[DFT (PBEsol)] Ti₃Pt₂Ga (space group #123), Ge_Ga, site fraction 1/4: average DOS within approximately ±0.4 eV of the Fermi level = 0.907 states/eV per atom
[DFT (PBEsol)] Mo₄Cr₃ (space group #139), Sb_Cr (8-fold site), site fraction 1/15: average DOS within approximately ±0.4 eV of the Fermi level = 0.815 states/eV per atom
[HISS] GdCd3 (space group P63/mmc): average DOS within approximately ±0.4 eV of the Fermi level = 0.423 states/eV per atom, spin polarization near the Fermi level = -7.70 %, largest single-site spin moment (m_max) = 7.248 Bohr magnetons
[vdW-DF-cx] ZrGa2-type TiAl₂: average DOS within approximately ±0.4 eV of the Fermi level = 0.486 states/eV per atom
[optB88-vdW] α-TiAu: average DOS within approximately ±0.4 eV of the Fermi level = 0.601 states/eV per atom
[DFT (PBEsol)] CaY2AlO (space group P4/mmm), neutral Y-on-Al antisite, 30-atom cell: average DOS within approximately ±0.4 eV of the Fermi level = 0.675 states/eV per atom
[optB88-vdW] Nb₂Zn₃Ga (space group #166), Hf_Nb, site fraction 1/8: average DOS within approximately ±0.4 eV of the Fermi level = 0.476 states/eV per atom
[MS-B86bl] ZrPdAs (space group #157) (remark: doubtful: the average over energy may be far from the value at the Fermi level itself, and can even change the other way): average DOS within approximately ±0.4 eV of the Fermi level = 0.575 states/eV per atom
[DFT (PBEsol)] Au₂Ag₂In (space group #160): average DOS within approximately ±0.4 eV of the Fermi level = 0.319 states/eV per atom
[vdW-DF-C09] LaYRu2Zn (space group Cm): average DOS within approximately ±0.4 eV of the Fermi level = 0.822 states/eV per atom
[N12] VIn₁₅ (space group #42), middle one of the dopant pairs: average DOS within approximately ±0.4 eV of the Fermi level = 0.575 states/eV per atom, spin polarization near the Fermi level = 11.04 %, net magnetic moment of the simulation cell (spin only) = 4.818 Bohr magnetons, largest single-site spin moment (m_max) = 2.082 Bohr magnetons
[r2SCAN meta-GGA] Ca4Co3NiO4 (space group Fmmm): average DOS within approximately ±0.4 eV of the Fermi level = 0.376 states/eV per atom, spin polarization near the Fermi level = -88.35 %, largest single-site spin moment (m_max) = 1.304 Bohr magnetons